monoclinic HfO₂, Ta at the Hf position neighboring C at the O position (TaHf–CO), charge +2, spin 1/2, on the O site with 3 Hf at a mean 2.08 Å, about C1 symmetry, nucleus: Ta with 6 O at 1.98 to 2.19 Å and 1 C at 2.05 Å, part of the defect, 2.05 Å from the atom with the most spin / DD-PBE0 on HSE06 geometries (remark: transition-metal guests' couplings missed their lab check; the orbital term is left out, and may be large; the isotropic part lacks core polarization) / tantalum-181 axial hyperfine constant (A∥ − a)/2: -7.25 MHz